Within r2SCAN, Sc₂Se₃ (Fddd, no. 70) is found to have a net spin moment of 0.00 μ_B/atom.
Bi₂HgS₄ (Fd3̄m, no. 227) was studied in r2SCAN, where its net spin moment equals 0.00 μ_B/atom.
LiRh2P2 (I4/mmm) was studied in r2SCAN, where its net spin moment equals 0.00 μ_B/atom.
Cd₂OF₂ (P4̄m2, no. 115) was studied in rev-vdW-DF2, where its net spin moment equals 0.00 μ_B/atom.
Zr₂H₂O₃ (R3̄m, no. 166) was studied in vdW-DF3-opt2, where its net spin moment equals 0.00 μ_B/atom.
Within r2SCAN+D4, SiI₃ (R3̄, no. 148) is found to have a net spin moment of 0.00 μ_B/atom.
Within r2SCAN, K₂Ti₄O₉ (C2/m, no. 12) is found to have a net spin moment of 0.00 μ_B/atom.
Within r2SCAN, Ba₂SnS₃F₂ (Pnma, no. 62) is found to have a net spin moment of 0.00 μ_B/atom.
Within r2SCAN, Th2Tc3Ga (Cmcm) is found to have a net spin moment of 0.00 μ_B/atom.
Within r2SCAN, Ni₃InPbS₂ (R3̄m, no. 166) is found to have a net spin moment of 0.00 μ_B/atom.
LiLa2Ga (Fm-3m) was studied in r2SCAN, where its net spin moment equals 0.00 μ_B/atom.
LiMnO4 (Cmcm) was studied in r2SCAN, where its net spin moment equals 0.00 μ_B/atom.
Within r2SCAN, KBa2LuSi2O8 (C2/c) is found to have a net spin moment of 0.00 μ_B/atom.
BiSbO3 (P41) was studied in PBEsol, where its net spin moment equals 0.00 μ_B/atom.
RhSi2P2 (P21/c) was studied in r2SCAN, where its net spin moment equals 0.00 μ_B/atom.
SiHCl (Pnma, no. 62) was studied in r2SCAN+rVV10, where its net spin moment equals 0.00 μ_B/atom.
Within r2SCAN+D4, LiH2SI (Pmma) is found to have a net spin moment of 0.00 μ_B/atom.
Within r2SCAN, CoIrBeB2 (P4/nmm) (remark: the magnetic order is undecided) is found to have a net spin moment of 0.06 μ_B/atom.
PdGeSb (P2₁3, no. 198) was studied in r2SCAN, where its net spin moment equals 0.00 μ_B/atom.
Lu₂RhPd (Fm3̄m, no. 225) was studied in r2SCAN, where its net spin moment equals 0.00 μ_B/atom.
Zn3AlSbTe3 (R3m) was studied in r2SCAN+rVV10, where its net spin moment equals 0.00 μ_B/atom.
Within vdW-DF3-opt2, 1T-LiTiS₂ (P3̄m1, no. 164) is found to have a net spin moment of 0.00 μ_B/atom.
NaAgY2S4 (P2/m) was studied in r2SCAN, where its net spin moment equals 0.00 μ_B/atom.
Within r2SCAN+rVV10, Dy₃AgSiSe₇ (P6₃, no. 173) (remark: 4f moments left out) is found to have a net spin moment of 0.00 μ_B/atom.
RhSn₄ (P3₁21, no. 152) was studied in r2SCAN, where its net spin moment equals 0.00 μ_B/atom.
1T-Sc₂CCl₂ was studied in r2SCAN+rVV10, where its net spin moment equals 0.00 μ_B/atom.
Within r2SCAN+rVV10, LiSH (R3m, no. 160) is found to have a net spin moment of 0.00 μ_B/atom.
Within r2SCAN, zeta-phase Ta₄C₃ is found to have a net spin moment of 0.00 μ_B/atom.
Within r2SCAN, OsAsP (P2/m, no. 10) is found to have a net spin moment of 0.00 μ_B/atom.
Na₂SrO₂ (P3̄m1, no. 164) was studied in r2SCAN+rVV10, where its net spin moment equals 0.00 μ_B/atom.
Within r2SCAN, Na₂LiGaF₆ (R3, no. 146) is found to have a net spin moment of 0.00 μ_B/atom.
Within r2SCAN, AgCu₂AsTe₄ (I4̄2m, no. 121) is found to have a net spin moment of 0.00 μ_B/atom.